r2SCAN-D4//ωB97X-D3(BJ) run on gas-phase dissociation n-C3F7 → C3F6 + F, parent molecule: heptafluoropropyl radical (remark: not checked against measurements) finished: 0 K bond dissociation energy = 2.72 eV
r2SCAN+rVV10 run on perovskite-type LaLuO3, biaxially strained (001) film, ε = -3%, space group P21/m (remark: not checked against measurements) finished: Lu effective coordination number = 5.9, largest lutetium shift from the ideal position = 0.00 Å, largest oxygen shift from the ideal position = 0.75 Å